Simulation summary

Q: What does r2SCAN+rVV10 give for chalcopyrite zinc silicon nitride?
A: The magnetic moment is 0.0 μB per atom.

Task: estimate the r2SCAN with independent particles and G0W0's gap result for TlGa9(OH)10F20 in P-1 (gap: G0W0, wavelength: 589, thickness: 500).
Answer: variation of the optical absorption onset with polarisation 1.55 eV, optical absorption coefficient α at 589 nm 0.00 per μm, maximum theoretical power conversion efficiency (PCE) of a solar absorber layer 500 nm thick 0.0 %, ε∞ (IPA) 2.33 and constringence 101.3

Task: estimate the DFT-r2SCAN result for Mn7Ni2Al7 in Pmmm (remark: the magnetic order is undecided).
Answer: maximum magnetic moment on an individual atom 3.64 μB, net magnetization 0.65 T, unsigned degree of spin polarisation at EF 37 % and magnetic energy difference ΔE = E_other − EFM (lowest-energy other order) -44 meV per magnetic atom

Q: What does DFT-r2SCAN give for MgBeF4 in Cmcm?
A: The ΔEf is -3.6 eV atom⁻¹.

Q: What does DFT-HSE06 give for La4Si2PO8Cl in P21?
A: The computed band gap is 2.9 eV.

Q: What does G₀W₀@r2SCAN give for Ba2Bi2O5 in P21/c?
A: The computed Eg (G0W0) is 3.21 eV.

Task: estimate the DFT-r2SCAN result for NaTa9Bi2 in P4/mmm.
Answer: magnetic moment 0.0 μB per atom

Q: What does r2SCAN+rVV10 give for KNa2Te in R3m?
A: The ΔEf is -0.7 eV atom⁻¹.

Q: What does DFT-r2SCAN give for Lu8Zr7N6 in R-3m?
A: The ΔEf is -1.1 eV atom⁻¹.

Task: estimate the r2SCAN+U+rVV10 result for Cu2HgO4 in I41/a.
Answer: crystal density 8.50 g/cm3

Q: What does DFT-r2SCAN give for CaBiZnO2(PO4) in Pnma?
A: The volume per atom is 13 Å³/atom.

Q: What does r2SCAN+rVV10 give for CsSi2P3 in P-4m2?
A: The crystal density is 3.29 g/cm3 and the atomization energy per atom is 3.92 eV atom⁻¹.